{"formula": "bare monoclinic ZrO2(-111)", "case": "Cl atom (bonded to Cl) of intact adsorbed Cl2, coverage 0.75 per nm²", "xc": "r2SCAN+rVV10", "remark": "at best metastable, as a reacted form is lower", "Cl-Cl bond distance [angstrom]": 2.07, "perpendicular height above the outermost heavy atom of the adsorbate-free substrate [angstrom]": 2.2}